Simulation summary

Formula & Space group & Case & Functional & Remark & Result \\
\hline
amorphous Ta2O5 & - & one Ar atom, at one cell's bottleneck, in a ring of 5 Ta and 5 O atoms, centred 1.35 Å from the nearest atom of the undisturbed glass, closest contact Ar to O 2.48 Å & r²SCAN+rVV10 & a learned potential made the glass; bonds of the glass change & jump distance 6.9 Å; maximum net host-atom displacement Δr$_{max}$ for the jump 0.9 Å; migration energy E$_m$ for that individual jump from its shallower side, computed with coarser settings 2.50 eV; diffusion barrier of that individual hop from its more stable site, with coarser settings 3.03 eV \\
B$_2$H$_6$ on fluorinated m-HfO$_2$(001) (7.6 bridging F/nm²) & - & molecularly adsorbed at 0.95 per nm² & r²SCAN+rVV10 & one of several forms of this termination; the surface is metastable, as it has a lower form; at best metastable, as a reacted form is lower in r2SCAN+rVV10 & slab deformation energy 0.05 eV; molecular deformation energy on adsorption 0.03 eV; interaction energy between the distorted adsorbate and distorted surface -0.63 eV; E$_c$^nl contribution to E$_{ads}$ -0.22 eV \\
bare Rh(111) surface & - & surface Rh atom (bonded to 9 Rh, and to N of the adsorbate; 0.3 Å above the adsorbate-free surface's top heavy atom; one of 3 alike) beside intact adsorbed ZrCp(NMe2)3, coverage = 1.01/nm2 & PBEsol ΔSCF on r²SCAN+rVV10 geometries & its lab check passed, but had no case like this & Rh 3d5/2 binding energy (referenced to the Fermi level, calibrated to one measured line) 307.15 eV; rhodium 3d5/2 core-electron binding energy shift (ΔCEBE) from the same level in the substrate -0.07 eV \\
uncharged aqueous species [Sb(C$_2$H$_3$O$_2$)(OH)$_2$(H$_2$O)] & - & seesaw, singlet, ligand bound by 1 carboxyl O; ligand, in any protonation state: acetate & B3LYP-D4/C-PCM with no outer waters & - & Sb-O(carboxy) bond length 2.149 Å; shortest antimony–hydroxide bond length 2.006 Å; longest Sb–OH bond length 2.015 Å; r(Sb–O$_{water}$) 2.635 Å \\
Σ19 [1$\bar{1}$0] symmetric tilt grain boundary with (116) boundary planes in RhAl (CsCl structure) & - & - & RPBE & not checked against measurements & W$_{sep}$ (work of separation) 3.22 J/m2 \\
interstitial H near the interface of pseudomorphic Al0.25Ga0.75N on GaN(0001) & - & 2.7 Å into the GaN from interface 1, the Ga face, (0001), of GaN against Al0.25Ga0.75N, bonded to 1 Ga + 1 N at charge +1, bonded to 3 Ga at charge -1 & hybrid DFT (HSE06) & one site in one model; this method missed its lab check & one third of the trace of the 1H hyperfine tensor A, atom with the most spin, charge state 0 1198.6 MHz \\
H2O adsorbed on Co/Si-terminated CoSi2(110) & - & - & detailed balance with unit sticking on optB88-vdW//rev-vdW-DF2 & the same calculation in rev-vdW-DF2 missed its lab check on binding energies & desorption rate constant at 200 °C, log10(k/s⁻¹) 9.9; desorption rate constant at 300 °C, log10(k/s⁻¹) 10.6; desorption rate constant at 400 °C, log10(k/s⁻¹) 11.1 \\
cubic C & Fd$\bar{3}$m & substitutional La impurity ($\mathrm{La_{C}}$) & DD-RSH-CAM & not converged with the cell's size; this method missed its lab check on levels & full width at half maximum of the emission band at 300 K for hole capture at charge -1 0.39 eV \\
amorphous In-Zn-O with In:Zn = 1:2 & - & Zn atom (bonded to 4 O; to 3 O without the defect; 2.39 Å from the defect) at interstitial H (charge -1; as a hydroxyl; nearest metals Zn at 2.3 Å, Zn at 2.4 Å, Zn at 2.5 Å, In at 2.8 Å and Zn at 3.0 Å) & DFT (r2SCAN) & not checked against measurements; a learned potential made the glass; metals trap two of the electrons, and in HSE06 such forms are almost never as stable as charge +1; without the cell's charged background, about 0.2 eV higher per unit of positive charge; with the core hole its sign may differ & initial-state Zn 1s core-level binding energy shift relative to the Zn average in the defect-free film -0.12 eV; ΔE$_B$(Zn 1s, initial state) with respect to the same site in the defect-free cell -0.87 eV \\
GeCl$_3$ + F⁺ + 2e⁻ channel in the electron ionization of gas-phase GeFCl$_3$ & - & - & CCSD(T)//ωB97X-D3(BJ) & not checked against measurements & thermodynamic energy threshold E$_{thr}$ at 0 K 22.54 eV \\
amorphous indium gallium zinc oxide with an atomic ratio of In:Ga:Zn = 2:1:3 & - & In atom (bonded to 6 O; 3.12 Å from the defect) at interstitial H (charge +1; as a hydroxyl; nearest metals In at 2.3 Å, Zn at 2.5 Å, In at 2.6 Å, Zn at 3.0 Å and In at 3.1 Å) & LAK on r²SCAN geometries & such values missed their lab check, which had only other elements; a learned potential made the glass & ¹¹⁵In quadrupole coupling C_Q (eQV_zz/h) -186 MHz \\
monoclinic (P21/c) HfO2 with La on 6.25% of the cation sites and Ta on 6.25% of the cation sites & - & clamped to the polar phase's (001) plane at 0% biaxial strain, in its own lowest orientation, one quasi-random Hf28La2Ta2O64 cell & r²SCAN+rVV10 & - & theoretical density 9.985 g/cm³; effective polar vibrational mode frequency 331 cm-1 \\
H$_2$S adsorbed on the clean Mo(110) surface & - & molecularly adsorbed at 0.89 per nm² & vdW-DF2 & at best metastable, as a reacted form is lower in r2SCAN+rVV10 & shortest S-Mo bond length between adsorbate and surface 2.57 Å \\
clean Si(100)-p(2×2) surface with asymmetric dimers & - & surface Si atom (bonded to 3 Si, and to Cl of the adsorbate; 0.6 Å below the adsorbate-free surface's top heavy atom) beside intact adsorbed SiMe2Cl2, coverage = 0.85/nm2 & r²SCAN on r²SCAN+rVV10 geometries & at best metastable, as a reacted form is lower & ground-state Bader charge of Si -0.17 e; Q$_{Bader}$ of Si (final state, incl. core-hole charge) -0.84 e \\
fluorinated silica glass (SiOF) at 7 at.% F (simulated as Si$_{36}$F$_8$O$_{68}$) & - & reaction Si-O + H2 → Si-H + H-O of one molecule with one Si-O bond, pre-reaction complex at a representative 1.62 Å Si–O bond, attacked Si coordinated by 4 O, leaving O by 2 Si at 142° to that bond & r²SCAN+rVV10 & the glass is a bond-switching model & attacked-Si Bader charge 3.28 e; leaving O Bader charge -1.63 e; partial charge (Bader) on the attacking H of the molecule -0.02 e; q$_{Bader}$(transferred H) 0.03 e \\
bulk ZnF2 & P42/mnm & etch reaction ZnF2(s) + H(Me2amd)(g) → ZnF(Me2amd)(g) + HF(g) (Me2amd = N,N'-dimethylacetamidinate) & ωB97M-V//r²SCAN+rVV10 & only r2SCAN+rVV10 has a lab check's verdict & net reaction energy per atom removed 2.59 eV \\
a Si dangling bond (backed by three O) near the interface of SiO2 on Si0.75Ge0.25(110) strained to Si & - & 4.3 Å into the amorphous SiO2 from interface 2 & hybrid DFT (HSE06) & one site in one model; one charge is only metastable; this method missed its lab check & E(0/-1) − E$_V$, with E$_V$ of Si$_{0.75}$Ge$_{0.25}$ 1.73 eV \\
hexagonal Ti$_5$Si$_3$ & P6$_3$/mcm & 0.2 atomic percent excess titanium & PBEsol + transition-state theory with r²SCAN vibrations & the same calculation in r2SCAN missed its lab check on diffusion in compounds; a lower path may exist & E$_a$(Ti, ∥ c, 300 °C) for net transport, non-tracer 2.53 eV; lg D of Ti parallel to c at 100 °C, mass-transport diffusivity rather than tracer diffusivity, D in cm² s⁻¹ -35.3; lg D of Ti parallel to c at 300 °C, mass-transport diffusivity rather than tracer diffusivity, D in cm² s⁻¹ -23.4; lg D of Ti parallel to c at 400 °C, mass-transport diffusivity rather than tracer diffusivity, D in cm² s⁻¹ -20.1 \\
amorphous Al2O3 with 7.2 OH per nm² & - & Al atom (in C2H6Al; bonded to 2 C, and to 2 O of the surface) of reacted AlMe3 (split into C2H6Al (on O) and CH3 (on Al)), coverage 0.90 per nm² & r²SCAN ΔSCF on r²SCAN+rVV10 geometries & its lab check passed, but had no case like this; one small patch, and a learned potential made the glass; the surface is metastable, as it has a lower form; its calibration, in a metal, may not carry over; other products may be lower & Al 2p3/2 BE (vs. E$_{vac}$ of the adsorbate-free surface, one-point calibration to experiment) 78.35 eV \\
one V atom on a free-standing graphene monolayer with a divacancy and 4 substitutional O at its rim & - & at the preferred binding site & r²SCAN+rVV10 & - & distance of the atom from the monolayer mid-plane 0.00 Å; Bader charge on the V atom 1.78 e; Hirshfeld magnetic moment of V 0.86 Bohr magnetons; total spin moment of the cell 1 Bohr magnetons; shortest V-O distance 1.85 Å; shortest V-C distance 1.88 Å \\
reaction Ti(CH3)2Cp2(g) + 4 SiHCl3(g) + 4 H2(g) → TiSi2(s) + 2 SiCl4(g) + 6 C2H4(g) + 4 HCl(g) & - & - & r²SCAN+rVV10//rev-vdW-DF2 & this method missed its lab check, putting depositions too far uphill & electronic energy of reaction 4.42 eV; free energy of reaction, ΔG$_r$, at 200 °C and a partial pressure of 1 bar for each gas 2.33 eV; free energy of reaction, ΔG$_r$, at 300 °C and a partial pressure of 1 bar for each gas 1.81 eV; free energy of reaction, ΔG$_r$, at 400 °C and a partial pressure of 1 bar for each gas 1.31 eV \\
SiH$_3$N(CH$_3$)$_2$ + Zn(C$_2$H$_5$)$_2$ → SiH$_2$(CH$_2$CH$_3$)(N(CH$_3$)$_2$) + ZnH(C$_2$H$_5$) (ligand exchange, gas phase) & - & - & ωB97M-V//ωB97X-D3(BJ) & - & Eckart tunnelling factor κ at 100 °C for the highest TS 1.1; Eckart tunnelling factor κ at 200 °C for the highest TS 1.1; Eckart tunnelling factor κ at 300 °C for the highest TS 1; Eckart tunnelling factor κ at 400 °C for the highest TS 1 \\
amorphous indium gallium zinc oxide with an atomic ratio of In:Ga:Zn = 4:1:1 & - & O atom (bonded to 4 In; to 3 In and 1 Zn without the defect; 2.55 Å from the defect) at interstitial H (charge -1; as H on metal; nearest metals Zn at 1.7 Å, In at 2.1 Å, Ga at 2.2 Å, In at 3.2 Å and In at 3.7 Å) & LAK on r²SCAN geometries & such values missed their lab check; a learned potential made the glass; usually not the lowest form at this charge; includes a lasting rearrangement of the glass & ¹⁷O C_Q 2.82 MHz \\
wurtzite AlN with Sc on 41.7% of the cation sites & - & (0001) film at -2% biaxial strain, one quasi-random Al28Sc20N48 cell, uniform polarization reversal through the layered hexagonal structure & DFT (LDA) & - & P$_s$ along c (ΔP/2) 113.8 μC cm⁻² \\